First-principles data

We ran r2SCAN+rVV10 on YInF6 (P-6) and found that its m*_DOS,e is 0.65 m_0, its lightest principal electron mass is 0.54 m_0, its maximum directional electron effective mass is 0.74 m_0, its vertical energy gap from the conduction band edge to the next band up is 3.79 eV, its DOS effective mass md* for holes is 13.44 m_0 and its hole effective mass in the lightest direction is 7.31 m_0.
We ran r2SCAN+rVV10 on TlBiF8 (P-1) and found that its m*_DOS,e is 1.13 m_0, its lightest principal electron mass is 0.86 m_0, its maximum directional electron effective mass is 1.46 m_0, its vertical energy gap from the conduction band edge to the next band up is 3.28 eV, its DOS effective mass md* for holes is 14.59 m_0 and its hole effective mass in the lightest direction is 3.75 m_0.
We ran r2SCAN+rVV10 on PbZnF6 (R-3) and found that its m*_DOS,e is 0.64 m_0, its lightest principal electron mass is 0.61 m_0, its maximum directional electron effective mass is 0.68 m_0, its vertical energy gap from the conduction band edge to the next band up is 5.00 eV, its DOS effective mass md* for holes is 11.80 m_0 and its hole effective mass in the lightest direction is 2.26 m_0.
We ran r2SCAN+rVV10 on SrSnO3 (Imma) and found that its m*_DOS,e is 0.34 m_0, its lightest principal electron mass is 0.30 m_0, its maximum directional electron effective mass is 0.37 m_0, its vertical energy gap from the conduction band edge to the next band up is 3.73 eV, its DOS effective mass md* for holes is 4.72 m_0 and its hole effective mass in the lightest direction is 1.25 m_0.
We ran r2SCAN+rVV10 on NaYCdF6 (P3) and found that its m*_DOS,e is 0.59 m_0, its lightest principal electron mass is 0.54 m_0, its maximum directional electron effective mass is 0.63 m_0, its vertical energy gap from the conduction band edge to the next band up is 3.19 eV, its DOS effective mass md* for holes is 20.70 m_0 and its hole effective mass in the lightest direction is 5.28 m_0.
When TlThSbO6 (P312) is calculated with r2SCAN+rVV10, the m*_DOS,e is 0.50 m_0, the lightest principal electron mass is 0.50 m_0, the maximum directional electron effective mass is 0.54 m_0, the vertical energy gap from the conduction band edge to the next band up is 2.13 eV, the DOS effective mass md* for holes is 7.58 m_0 and the hole effective mass in the lightest direction is 2.74 m_0.
We ran r2SCAN+rVV10 on InAsO4 (I41/a) and found that its m*_DOS,e is 0.23 m_0, its lightest principal electron mass is 0.23 m_0, its maximum directional electron effective mass is 0.25 m_0, its vertical energy gap from the conduction band edge to the next band up is 4.17 eV, its DOS effective mass md* for holes is 15.34 m_0 and its hole effective mass in the lightest direction is 3.23 m_0.
We ran r2SCAN+rVV10 on monoclinic GaAlO3 (C2/m) and found that its m*_DOS,e is 0.35 m_0, its lightest principal electron mass is 0.32 m_0, its maximum directional electron effective mass is 0.38 m_0, its vertical energy gap from the conduction band edge to the next band up is 2.30 eV, its DOS effective mass md* for holes is 4.63 m_0 and its hole effective mass in the lightest direction is 2.10 m_0.
We ran r2SCAN+rVV10 on Tl2SnCl4F2 (C2/m) and found that its m*_DOS,e is 0.82 m_0, its lightest principal electron mass is 0.59 m_0, its maximum directional electron effective mass is 1.36 m_0, its vertical energy gap from the conduction band edge to the next band up is 3.08 eV, its DOS effective mass md* for holes is 0.84 m_0 and its hole effective mass in the lightest direction is 0.64 m_0.
We ran r2SCAN on InSnF3 (P-3) and found that its m*_DOS,e is 1.49 m_0, its lightest principal electron mass is 0.92 m_0, its maximum directional electron effective mass is 1.05 m_0, its vertical energy gap from the conduction band edge to the next band up is 0.83 eV, its DOS effective mass md* for holes is 5.44 m_0 and its hole effective mass in the lightest direction is 2.12 m_0.
When LiGaO2 (Pmc21) is calculated with r2SCAN+rVV10, the m*_DOS,e is 0.38 m_0, the lightest principal electron mass is 0.34 m_0, the maximum directional electron effective mass is 0.43 m_0, the vertical energy gap from the conduction band edge to the next band up is 3.18 eV, the DOS effective mass md* for holes is 4.49 m_0 and the hole effective mass in the lightest direction is 1.45 m_0.
We ran r2SCAN+rVV10 on GaSnO3Cl (R-3) and found that its m*_DOS,e is 0.54 m_0, its lightest principal electron mass is 0.36 m_0, its maximum directional electron effective mass is 1.45 m_0, its vertical energy gap from the conduction band edge to the next band up is 2.78 eV, its DOS effective mass md* for holes is 24.79 m_0 and its hole effective mass in the lightest direction is 9.94 m_0.
We ran r2SCAN on TlAlF6 (R-3) and found that its m*_DOS,e is 0.72 m_0, its lightest principal electron mass is 0.68 m_0, its maximum directional electron effective mass is 0.78 m_0, its vertical energy gap from the conduction band edge to the next band up is 5.00 eV, its DOS effective mass md* for holes is 9.58 m_0 and its hole effective mass in the lightest direction is 3.83 m_0.
When AlSbO4 (R32) is calculated with r2SCAN+rVV10, the m*_DOS,e is 0.70 m_0, the lightest principal electron mass is 0.67 m_0, the maximum directional electron effective mass is 0.85 m_0, the vertical energy gap from the conduction band edge to the next band up is 1.36 eV, the DOS effective mass md* for holes is 38.43 m_0 and the hole effective mass in the lightest direction is 31.51 m_0.
When CdAs2O6 (P-31m) is calculated with r2SCAN+rVV10, the m*_DOS,e is 0.29 m_0, the lightest principal electron mass is 0.28 m_0, the maximum directional electron effective mass is 0.34 m_0, the vertical energy gap from the conduction band edge to the next band up is 2.94 eV, the DOS effective mass md* for holes is 7.30 m_0 and the hole effective mass in the lightest direction is 1.50 m_0.